clean Pt(111) surface, surface Pt atom (bonded to 9 Pt, and to Mo of the adsorbate; level with the adsorbate-free surface's top heavy atom) beside the adsorbed product of the step MoO2Cl2 → MoO2Cl* + Cl*, adsorption density 0.94 nm⁻²
functional: r²SCAN on r²SCAN+rVV10 geometries
remark: the program warned about the relaxation's electronic state; the product may have lower forms
Pt Bader charge (ground state): -0.07 e
atoms-in-molecules (AIM) charge on Pt with the core vacancy present and its charge counted: 0.00 e

clean NiSi(010) (Pnma setting, b the shortest axis), Pt atom (bonded to 4 C, and to Si of the surface) of intact adsorbed Pt(MeCp)Me3, adsorption density 0.89 nm⁻²
functional: r²SCAN on r²SCAN+rVV10 geometries
remark: the thin slab distorts; the surface is metastable, as it has a lower form; partly dissociated, with a bond stretched by over 18%; at best metastable, as a reacted form is lower
Pt Bader charge (ground state): 0.21 e
atoms-in-molecules (AIM) charge on Pt with the core vacancy present and its charge counted: 0.16 e
adsorbate's uptake of Bader electrons in response to core ionisation (overstates the charge transfer): 0.92

one Pt atom on a freestanding ML h-BN membrane with a tetra-vacancy (N site and its three nearest-neighbour sites empty), adsorbed state, relaxed
functional: r²SCAN+rVV10
net Bader charge of Pt: 0.88 e
Hirshfeld moment on Pt: 0.01 Bohr magnetons
total magnetization: 0 Bohr magnetons
shortest Pt–N distance d_min: 1.90 Å

Pt adatom on free-standing N-doped monovacancy graphene, with the 3 atoms around the C vacancy replaced by N, adsorbed state, relaxed
functional: r²SCAN+rVV10
net Bader charge of Pt: 0.28 e
shortest Pt–N distance d_min: 2.13 Å